First-principles data

ZnAl₂Te₄ (space group C2/m, #12) by DD-r2SCANH with spin-orbit coupling -> excess of the smallest direct bandgap over the fundamental bandgap at the DD-r2SCANH level 0.07 eV
Ba₂Mn₂SnAs₄ (space group Pm, #6) by r2SCAN -> magnetic moment per atom 0.0 μ_B/atom
Zr₂Cu₂Be₁₅ (space group R3̄m, #166) by r2SCAN -> mean atomic volume 10 A^3/atom
CrOBr (space group Pmmn, #59) by HSE06 -> calculated energy band gap 2.8 eV
YZn3P3 (space group R3m) by HSE06 -> calculated energy band gap 0.7 eV
VReCl₆ (space group P312, #149) by r2SCAN+U -> heat of formation -1.2 eV per atom
Cu2AlBS4 (space group P2221), no spin by r2SCAN+rVV10 -> mean atomic volume 16 A^3/atom
CaAu4Bi (space group F-43m) by r2SCAN -> G 26 GPa, Young's modulus of elasticity 73 GPa
PdPt₃S₄ (space group Cmmm, #65) by HSEsol -> magnetic moment per atom 0.0 μ_B/atom
BaZrTeSe2 (space group Pnma) by r2SCAN+D3 -> magnetic moment per atom 0.0 μ_B/atom
Cs2PdBr6 (space group I4/mmm) by r2SCAN+rVV10 -> ρ_calc 4.86 g/cm³, signed distance to the hull of all other phases (positive above) 64 meV atom⁻¹, atomization energy per atom 2.78 eV per atom
NaNiSn (space group Pnma, #62) by r2SCAN -> mean atomic volume 19 A^3/atom
NiFeOF₃ (space group Pmn2₁, #31) by r2SCAN+U -> ρ_calc 4.34 g/cm³, signed distance to the hull of all other phases (positive above) 37 meV atom⁻¹
KLiF2 (space group P41212) by r2SCAN -> mean atomic volume 14 A^3/atom
Th3Mn2Fe5Co2 (space group C2/m) by r2SCAN -> largest atom-resolved magnetic moment 3.52 μ_B, μ_0M 0.00 T, absolute DOS spin polarization at E_F 0.0 %, energetic preference for ferromagnetism over the lowest-lying alternative ordering -24 meV per magnetic atom
LiBaVS₄ (space group I4̄, #82) by PBE -> mean atomic volume 26 A^3/atom